Calculated properties

formula	case	functional	remark	E_opt(0→+1) above the valence-band top of monoclinic HfO2 [eV]	structural relaxation energy after vertical charging, q = 0 to q = +1 [eV]	ΔQ = (Σ m_i ΔR_i²)^½ between charge states +1 and 0 [amu^½ Å]
H interstitial near the m-HfO2(001)/a-SiO2 interface	1.6 Å into the amorphous SiO2 from interface 1, bonded to 1 O at charge +1, bonded to 1 Si at charge -1	hybrid DFT (HSE06)	one site in one model; a metastable level; includes a wider rearrangement of the stack; the H stays a proton, with its electrons on the stack's own atoms; this method missed its lab check; includes rebonding	1.19	4.29	8.1